Simulation summary

Crystal  Space group  Theory  Optical dielectric constant (real part, 633 nm)  Im(ε) at 633 nm
Sc6Cu2Zn  Immm  r2SCAN  -5.3  15
Al2InPd8  C2/m, No. 12  r2SCAN  -7.7  16
AgPoBr4  Cccm  r2SCAN+rVV10  -0.33  1.4
Ga3Pt5  Cmmm, No. 65  r2SCAN  5.4  19